DFT results

| crystal | symmetry | case | functional | calculated band gap [eV] |
|---|---|---|---|---|
| TiSiC₂ | No. 160 | +0.5% uniaxial strain along [0001] | HSE06 | 2.05 |
| NiZnTe | No. 129 | - | PBEsol | 0.00 |
| rhombohedral Ni3Se2 | R32 | - | HSE03 | 0.00 |
| ScAlN₂ | No. 26 | - | DD-r2SCANH | 3.28 |